HfZr5P2As2 (Cm) / PET-OMat-S (machine-learned potential) / formation energy -0.96 eV per atom
MgLaPdAg (R3m) / HSE06 hybrid DFT (remark: doubtful: it includes the strain energy of another functional's geometry) / formation energy -0.60 eV per atom
BiAs5Sb2Se4Te8 (Pm) / r2SCAN+D3(BJ) / formation energy -0.06 eV per atom
RuCo$_2$Rh$_6$ (Immm, orthorhombic) / DFT (PBEsol) / formation energy 0.07 eV per atom